| crystal | symmetry | case | theory | remark | result |
|---|---|---|---|---|---|
| m-ZrO2 (001) slab in vacuum (P21/c, 6 cation layers) | - | H2O uptake: 1 per 27 Å² per face | HSE06 on r2SCAN+rVV10 geometries | not checked against measurements; sensitive to the arrangement of H | abs. face-to-face vacuum-level offset 0.00 eV; IE shift vs. bare film (from bulk Ev, avg. of both faces) -0.53 eV |
| clean molybdenum (110) surface | - | reaction [C2H5O]* + HfCl4 → Cl* + [C2H5O]HfCl3 at a full inhibitor layer of ethanol (bound by EtOH → C2H5O* + ½ H2; 5.9 per nm²), less one molecule per cell,, slab cell with a surface area of 1.54 nm² | optB88-vdW//r2SCAN+rVV10 | not checked against measurements; the reference layer relaxed to a lower form; the top may be a constrained point on the way into the layer | TS energy relative to separated reactants 0.32 eV |
| reaction AlH(hfac)* → Al(hfac)* + H* on Ir(111) | - | hfac: hexafluoroacetylacetonate | harmonic transition-state theory on optB88-vdW//rev-vdW-DF2 | the same calculation in rev-vdW-DF2 missed its lab check on barriers; a bond is so stretched that an adsorbate may be little more than its pieces; the barrier may be far too high, as the path may not begin at the reactant's lowest pose | 200 °C forward rate constant, log10(k/s⁻¹) 7.3; 300 °C forward rate constant, log10(k/s⁻¹) 8.2; 400 °C forward rate constant, log10(k/s⁻¹) 8.8 |
| Si | - | substitutional Ga atom adjacent to a substitutional In atom, charge -1, spin 1/2, about C3v symmetry, nucleus: Si with 3 Si at 2.33 to 2.34 Å and 1 In at 2.52 Å, 4.2 Å from the atom with the most spin, mean of 3 alike | HSE06 hybrid DFT | the isotropic part lacks core polarization | smallest-magnitude principal value of the ²⁹Si hyperfine tensor -3.20 MHz; ²⁹Si principal hyperfine coupling constant (intermediate in magnitude) -3.81 MHz; silicon-29 hyperfine interaction along the principal axis of strongest coupling -13.2 MHz |
| adsorbed RuO(C2H5)F3 on Ru(0001) | - | - | RPBE//rev-vdW-DF2 | the same calculation in rev-vdW-DF2 missed its lab check | formation energy relative to Ru(s), CH4(g), HF(g), H2O(g) and H2(g) 3.05 eV |
| amorphous InGaZnO4 | - | Zn atom (bonded to 4 O at 1.88 to 2.01 Å), defect-free, quenched sample 2 | HSE06 on r2SCAN geometries | such values missed their lab check; a learned potential made the glass | ⁶⁷Zn quadrupolar coupling constant C_Q 20.1 MHz |
| TaN | P-6m2 | WC-type, (10-10)[0001] shear, other stress components relaxed | DFT (PBEsol) | not checked against measurements | engineering shear strain γ at the ideal shear strength 15 % |
| perovskite SrTiO3 with 1 Ga for Ti and 1 interstitial H in 8 formula units | - | lowest arrangement found, stress-free, space group Pm, pseudocubic axes a ≤ b ≤ c, single domain at 0 K and fixed strain | r2SCAN+rVV10 with PBEsol's Born charges and ε∞ | this method missed its lab check; a very soft mode makes the permittivity uncertain along one axis; functionals disagree over twofold along one direction; functionals disagree on whether it's polar; the cell is polar, so this may be a frozen ferroelectric's response; its symmetry isn't settled; omits the quantum motion that keeps real SrTiO3 non-polar | Tr(ε_static)/3 1700; zero-frequency relative permittivity along a 120; static dielectric constant along b 104; static dielectric constant along c 4880 |
| EI fragmentation B(SiH3)3 + e⁻ → [SiH3]⁺ + B(SiH3)2 + 2e⁻ (gas phase) | - | - | ωB97M-V//ωB97X-D3(BJ) | not checked against measurements | 0 K thermochemical threshold energy 11.49 eV |
| initially clean bixbyite Y2O3(111) after adsorption of 9.3 HCl/nm² | - | reaction HCl(g) → HCl(surface, split or whole), A = 1.94 nm² per surface cell | RPBE//r2SCAN+rVV10 | not checked against measurements; a rebuilt layer, which a real surface needn't reach | mean ΔE_rxn from zero up to this coverage -1.11 eV; average reaction energy from 6.2 per nm² to this coverage -0.53 eV |
| interstitial O2 molecule in a-InGaO with In:Ga = 1:5 | - | site bordering a void, geometry at charge 0: spin-triplet O2, one O without metal bonds, the other with d(O–Ga) = 2.34 Å | r2SCAN meta-GGA | a learned potential made the glass; not checked against measurements, and a related check on crystals missed; one site in one model | (0/-2) transition level below the conduction band 0.81 eV; (0/-1) acceptor level below the conduction band 1.09 eV; (-1/-2) double acceptor level below the conduction band 0.52 eV |
| amorphous SiO2 with 4.1 OH/nm² | - | reaction [CHO2]* + Mo(CO)6 → [CHO2]Mo(CO)5* + CO at a full inhibitor layer of HCOOH (bound by HCOOH + OH* → CHO2* + H2O; 4.1 per nm²), less one molecule per cell,, slab cell with a surface area of 1.45 nm² | rev-vdW-DF2//r2SCAN+rVV10 | not checked against measurements; one patch of a glass that a learned potential made; the slab has a lower form | final-state energy with products adsorbed, relative to reactants at infinite separation 0.30 eV; overall energy change of reaction from isolated reactants to isolated products 0.44 eV |
| gas-phase reaction CH2CHNCH2 → CH2NH + C2H2 | - | - | r2SCAN+rVV10//PBE0-D3(BJ) | not checked against measurements | molar enthalpy of reaction at 298 K 178.4 kJ mol⁻¹ |
| clean copper (111) surface | - | reaction Si2Cl6 → Si2Cl5* + Cl*, slab cell with a surface area of 0.88 nm² | RPBE//r2SCAN+rVV10 | r2SCAN+rVV10 missed its lab check on barriers; a lower, reacted state exists | transition-state energy relative to the adsorbed state 1.36 eV |
| β-Ga2O3 | C2/m | Be on Ga's site, tetrahedral Ga site, charge -1, no free-carrier scattering, 1e20 defects/cm³, averaged over directions | r2SCAN + T-matrix and Boltzmann transport | this method missed its lab check on dopants that give free carriers; the defect's scattering is probably a little low; the change in the bonds probably reaches beyond the atoms calculated | lattice contribution to thermal conductivity at 300 K including boundary scattering with Lb = 20 nm 5.63 W/m-K; lattice contribution to thermal conductivity at 300 K including boundary scattering with Lb = 100 nm 9.19 W/m-K; lattice contribution to thermal conductivity at 300 K including boundary scattering with Lb = 1000 nm 14.1 W/m-K |
| AlF2I adsorbed on Al/Rh-terminated RhAl(110) | - | - | rev-vdW-DF2 | a pose with a barely broken bond is lower; some starts fell apart, so it may be short-lived | shortest adsorbate-to-substrate Al–Rh bond distance 2.44 Å; shortest bond between an Al atom of the adsorbate and an Al atom of the surface 2.86 Å; shortest adsorbate-to-substrate F–Al bond distance 1.93 Å; d(Al–F) in the adsorbate 1.82 Å; d(Al–I) in the adsorbate 2.49 Å |